Calculated properties

Crystal  Method  Remark  Result
the gas-phase reaction Sb(NEt2)3 + H2O → Sb(NEt2)2(OH) + HNEt2  ωB97M-V//PBE0-D3(BJ)  not checked against measurements  reaction enthalpy at 298 K -29.1 kJ/mol; reaction Gibbs energy, Δ$_{r}$G, at T = 298 K and p = 1 bar -41 kJ/mol; reaction Gibbs energy, Δ$_{r}$G, at T = 500 K and p = 1 bar -52 kJ/mol; reaction Gibbs energy, Δ$_{r}$G, at T = 700 K and p = 1 bar -62 kJ/mol
Au adatom defect on a suspended 1T-HfSe$_{2}$ monolayer  HSE06  such values missed their lab check  (+/0) CTL above the VBM 1.11 eV; (+/0) CTL below the CBM 0.25 eV; ε(+1/0) vs. vacuum -5.03 eV